First-principles data

When monoclinic CsSmP$_{4}$O$_{12}$ (space group No. 14) is calculated with r2SCAN shifted to the HSE06 gap (remark: 4f levels left out), the threshold energy for direct absorption of 1 per micrometer is 8.00 eV, the calculated absorption edge offset above E$_{g}$ is 0.41 eV, the threshold energy for direct absorption of 10 per micrometer is 8.33 eV, the absorption coefficient at 589 nm from direct transitions is 0.00 per μm and the ideal solar conversion efficiency of a 0.5 micron thick PV cell without phonon-assisted absorption is 0.0 %.
When monoclinic C$_{12}$H$_{8}$CuI$_{2}$N$_{2}$O$_{4}$ (space group No. 14) is calculated with r2SCAN+rVV10 shifted to the HSE06 gap, the threshold energy for direct absorption of 1 per micrometer is 3.69 eV, the calculated absorption edge offset above E$_{g}$ is 0.33 eV, the threshold energy for direct absorption of 10 per micrometer is 4.22 eV, the absorption coefficient at 589 nm from direct transitions is 0.00 per μm and the ideal solar conversion efficiency of a 0.5 micron thick PV cell without phonon-assisted absorption is 0.5 %.
When monoclinic C$_{6}$H$_{12}$N$_{2}$NiO$_{6}$ (space group No. 4) is calculated with r2SCAN+U+rVV10 shifted to the HSE06 gap, the threshold energy for direct absorption of 1 per micrometer is 5.01 eV, the calculated absorption edge offset above E$_{g}$ is 0.75 eV, the threshold energy for direct absorption of 10 per micrometer is 6.67 eV, the absorption coefficient at 589 nm from direct transitions is 0.00 per μm and the ideal solar conversion efficiency of a 0.5 micron thick PV cell without phonon-assisted absorption is 0.0 %.
When Cu2MgBr4 (space group I-42m) is calculated with r2SCAN+rVV10 shifted to the HSE06 gap, the threshold energy for direct absorption of 1 per micrometer is 3.23 eV, the calculated absorption edge offset above E$_{g}$ is 0.05 eV, the threshold energy for direct absorption of 10 per micrometer is 5.00 eV, the absorption coefficient at 589 nm from direct transitions is 0.00 per μm and the ideal solar conversion efficiency of a 0.5 micron thick PV cell without phonon-assisted absorption is 2.5 %.
We ran r2SCAN shifted to the HSE06 gap on Ra2AcNbO6 (space group C2/m) and found that its threshold energy for direct absorption of 1 per micrometer is 4.95 eV, its calculated absorption edge offset above E$_{g}$ is 0.48 eV, its threshold energy for direct absorption of 10 per micrometer is 5.48 eV, its absorption coefficient at 589 nm from direct transitions is 0.00 per μm and its ideal solar conversion efficiency of a 0.5 micron thick PV cell without phonon-assisted absorption is 0.0 %.
When orthorhombic CaYbBr$_{4}$ (space group No. 65) is calculated with r2SCAN shifted to the HSE06 gap + spin-orbit coupling, the threshold energy for direct absorption of 1 per micrometer is 2.85 eV, the calculated absorption edge offset above E$_{g}$ is 0.04 eV, the threshold energy for direct absorption of 10 per micrometer is 3.43 eV, the absorption coefficient at 589 nm from direct transitions is 0.00 per μm and the ideal solar conversion efficiency of a 0.5 micron thick PV cell without phonon-assisted absorption is 6.2 %.
When C12H14O10 (space group P-1) is calculated with r2SCAN+rVV10 shifted to the HSE06 gap, the threshold energy for direct absorption of 1 per micrometer is 4.18 eV, the calculated absorption edge offset above E$_{g}$ is 0.01 eV, the threshold energy for direct absorption of 10 per micrometer is 4.24 eV, the absorption coefficient at 589 nm from direct transitions is 0.00 per μm and the ideal solar conversion efficiency of a 0.5 micron thick PV cell without phonon-assisted absorption is 0.0 %.
We ran r2SCAN shifted to the HSE06 gap + spin-orbit coupling on hexagonal PbAl$_{12}$O$_{19}$ (space group No. 194) and found that its threshold energy for direct absorption of 1 per micrometer is 5.25 eV, its calculated absorption edge offset above E$_{g}$ is 0.11 eV, its threshold energy for direct absorption of 10 per micrometer is 5.25 eV, its absorption coefficient at 589 nm from direct transitions is 0.00 per μm and its ideal solar conversion efficiency of a 0.5 micron thick PV cell without phonon-assisted absorption is 0.0 %.
We ran r2SCAN shifted to the HSE06 gap on triclinic Tl$_{2}$Te$_{3}$O$_{7}$ (space group No. 2) and found that its threshold energy for direct absorption of 1 per micrometer is 3.81 eV, its calculated absorption edge offset above E$_{g}$ is 0.15 eV, its threshold energy for direct absorption of 10 per micrometer is 4.13 eV, its absorption coefficient at 589 nm from direct transitions is 0.00 per μm and its ideal solar conversion efficiency of a 0.5 micron thick PV cell without phonon-assisted absorption is 0.3 %.
When triclinic Rb$_{4}$CeO$_{4}$ (space group No. 2) is calculated with r2SCAN shifted to the HSE06 gap, the threshold energy for direct absorption of 1 per micrometer is 3.54 eV, the calculated absorption edge offset above E$_{g}$ is 0.18 eV, the threshold energy for direct absorption of 10 per micrometer is 3.77 eV, the absorption coefficient at 589 nm from direct transitions is 0.00 per μm and the ideal solar conversion efficiency of a 0.5 micron thick PV cell without phonon-assisted absorption is 1.1 %.
We ran r2SCAN shifted to the HSE06 gap on triclinic Ag$_{2}$VO$_{2}$(AsO$_{4}$) (space group No. 2) and found that its threshold energy for direct absorption of 1 per micrometer is 2.96 eV, its calculated absorption edge offset above E$_{g}$ is 0.05 eV, its threshold energy for direct absorption of 10 per micrometer is 3.58 eV, its absorption coefficient at 589 nm from direct transitions is 0.00 per μm and its ideal solar conversion efficiency of a 0.5 micron thick PV cell without phonon-assisted absorption is 4.9 %.
We ran r2SCAN shifted to the HSE06 gap on rhombohedral Pb$_{8}$Y$_{6}$OF$_{32}$ (space group No. 148) and found that its threshold energy for direct absorption of 1 per micrometer is 5.62 eV, its calculated absorption edge offset above E$_{g}$ is 0.00 eV, its threshold energy for direct absorption of 10 per micrometer is 5.64 eV, its absorption coefficient at 589 nm from direct transitions is 0.00 per μm and its ideal solar conversion efficiency of a 0.5 micron thick PV cell without phonon-assisted absorption is 0.0 %.
When KLiTcBr6 (space group P-31c) is calculated with r2SCAN+rVV10 shifted to the HSE06 gap, the threshold energy for direct absorption of 1 per micrometer is 2.92 eV, the calculated absorption edge offset above E$_{g}$ is 0.05 eV, the threshold energy for direct absorption of 10 per micrometer is 3.06 eV, the absorption coefficient at 589 nm from direct transitions is 0.00 per μm and the ideal solar conversion efficiency of a 0.5 micron thick PV cell without phonon-assisted absorption is 5.5 %.
When GaAlVF6 (space group P312) is calculated with r2SCAN+U shifted to the HSE06 gap, the threshold energy for direct absorption of 1 per micrometer is 4.06 eV, the calculated absorption edge offset above E$_{g}$ is 0.42 eV, the threshold energy for direct absorption of 10 per micrometer is 6.33 eV, the absorption coefficient at 589 nm from direct transitions is 0.00 per μm and the ideal solar conversion efficiency of a 0.5 micron thick PV cell without phonon-assisted absorption is 0.1 %.
When C6H16N4O6 (space group P21/c) is calculated with r2SCAN+rVV10 shifted to the HSE06 gap, the threshold energy for direct absorption of 1 per micrometer is 5.68 eV, the calculated absorption edge offset above E$_{g}$ is 0.04 eV, the threshold energy for direct absorption of 10 per micrometer is 6.92 eV, the absorption coefficient at 589 nm from direct transitions is 0.00 per μm and the ideal solar conversion efficiency of a 0.5 micron thick PV cell without phonon-assisted absorption is 0.0 %.
When NaLiCuBr3 (space group P21/m) is calculated with r2SCAN shifted to the HSE06 gap, the threshold energy for direct absorption of 1 per micrometer is 3.68 eV, the calculated absorption edge offset above E$_{g}$ is 0.33 eV, the threshold energy for direct absorption of 10 per micrometer is 5.63 eV, the absorption coefficient at 589 nm from direct transitions is 0.00 per μm and the ideal solar conversion efficiency of a 0.5 micron thick PV cell without phonon-assisted absorption is 1.1 %.